Simulation summary

| crystal | space group | functional | result |
|---|---|---|---|
| sodium fluoroborate | Cc, #9 | PBE | magnetic moment per atom 0.0 μB/atom |
| K3Cu3AlF12 | R-3m | r2SCAN+rVV10 | formation energy -2.7 eV/atom |
| rubidium potassium oxide RbKO2 | Imm2, #44 | an optimally tuned hybrid with spin-orbit coupling | computed VBM–CBM gap 5.7 eV |
| Th2ZrPt3Sn3 | Imm2 | r2SCAN | volume 25 Å^3/atom |